DFT results

C2SeSnZr4 (space group P-6m2, No. 187) by PBEsol (remark: without LO-TO splitting) -> highest optical phonon frequency at Γ 567 cm⁻¹